Simulation summary

[BEEF-vdW on rescaled rev-vdW-DF2 geometries] substitutional Ge on one Si site 5.1 Å below the Si-terminated PtSi(011) surface, axes b < a < c (remark: the same calculation in rev-vdW-DF2 missed its lab check on pure metals): Ge_Si defect formation energy with chemical potentials from solid Ge and solid Si = 0.46 eV
[r2SCAN+rVV10] phosphosilicate glass (PSG) with P:Si = 1:8 (Si₃₂P₄O₇₄ model), one CH4 molecule, at one cell's bottleneck, centred 2.08 Å from the nearest atom of the undisturbed glass, closest contact H to O 2.08 Å, at the transition state (remark: the glass is a bond-switching model): ω_harm of the guest (13th highest mode, fixed host) = 230 cm-1, ω_harm of the guest (14th highest mode, fixed host) = 180 cm-1